First-principles data

Task: estimate the HISS result for the antimony–selenium complex (SbSi–SeSi) in Si (net magnetization 0 μB (q = +1), 1 μB (q = 0)) (remark: it has rearranged away from the named sites; such barriers missed their lab check, and real ones can be far lower).
Answer: Marcus capture barrier (electron capture at charge +1) 0.02 eV

Q: What does PBE0-D3(BJ)//ωB97X-D3(BJ) give for the gas-phase dissociative ionization e⁻ + Rh(Me-amd)(C2H4)2 → Rh(C2H4)2 + Me-amd⁺ (rearranged) + 2 e⁻ (Me-amd: N,N'-dimethylacetamidinato) (remark: not checked against measurements)?
A: The thermochemical threshold energy at 0 K is 11.33 eV.

Q: What does r2SCAN give for an In atom (bonded to 6 O; 3.77 Å from the defect) at an O vacancy (charge 0; the missing O was bonded to 1 In, 1 Ga and 2 Zn; nearest metals In at 1.7 Å, Ga at 1.7 Å, Zn at 2.4 Å, Zn at 2.8 Å and In at 3.6 Å) in amorphous InGaZnO4 (remark: such values missed their lab check, which had only other elements; a learned potential made the glass)?
A: The quadrupole coupling C_Q of ¹¹⁵In is -175 MHz and the field-gradient asymmetry η is 0.15.

Q: What does LAK on r2SCAN geometries give for a Zn atom (bonded to 4 O; 3.49 Å from the defect) at an O vacancy (charge +2; the missing O was bonded to 2 Ga and 1 Zn; nearest metals Zn at 2.6 Å, Ga at 3.0 Å, Zn at 3.1 Å, Ga at 3.1 Å and In at 3.1 Å) in In-Ga-Zn oxide (amorphous, 1:1:4 metal atomic ratio) (remark: such values missed their lab check; a learned potential made the glass; includes a lasting rearrangement of the glass)?
A: The quadrupole coupling C_Q of ⁶⁷Zn is 26.2 MHz.

Task: estimate the HSE06 result for the silicon–vacancy complex (SiN–VN) in β-Si3N4 (N sites: CN = 3 to Si, d_avg = 1.73 Å, and CN = 3 to Si, d_avg = 1.74 Å, M = 1 μB (q = +3), 0 μB (q = +2)) (remark: the pair isn't bound at some charges; such values missed their lab check).
Answer: relaxation energy (charge +3, from the geometry of charge +2) 0.64 eV, Huang Rhys factor (charge +3, from the geometry of charge +2) 10, effective phonon energy (charge +3, along the +3/+2 configuration coordinate) 49 meV, relaxation energy (charge +2, from the geometry of charge +3) 0.70 eV, Huang Rhys factor (charge +2, from the geometry of charge +3) 11 and effective phonon energy (charge +2, along the +3/+2 configuration coordinate) 53 meV

Q: What does r2SCAN+rVV10 give for a free-standing (112) film of 8 cation layers cut from tetragonal (P42/nmc) Hf0.5Zr0.5O2 (indexed on a 3.6 × 3.6 × 5.2 Å cell, Hf and Zr in alternate planes, with 3 × (O added as a peroxide) on each face per 37 Å² cell) (remark: the same calculation in HSE06 missed its lab check; it may have no barrier to the lower form; only metastable; the k-mesh can miss a band edge)?
A: The ionisation energy (from the bulk band edge, face with the higher vacuum level) is 8.86 eV and the ionisation energy (from the bulk band edge, face with the lower vacuum level) is 8.61 eV.

Task: estimate the harmonic transition-state theory on r2SCAN+rVV10//rev-vdW-DF2 result for the reaction Ta(CH3)* → Ta* + CH3* on N-terminated ε-TaN(10-11) (remark: the same calculation in rev-vdW-DF2 missed its lab check on barriers).
Answer: log10 of the forward rate constant in s⁻¹ (200 °C) -0.1, log10 of the forward rate constant in s⁻¹ (300 °C) 1.9, log10 of the forward rate constant in s⁻¹ (400 °C) 3.4 and log10 of the backward rate constant in s⁻¹ (300 °C, per site at unit coverages) 7.7

Task: estimate the RPBE//rev-vdW-DF2 result for the reaction Rh(CH2CHCHCH2)(Cp)* + O* → Rh(Cp)* + CH2CHCHCH2O* on Rh(211) (remark: the path may rise further; a much lower path may exist; only an estimate, as no saddle converged).
Answer: activation barrier from the separately adsorbed reactants 1.46 eV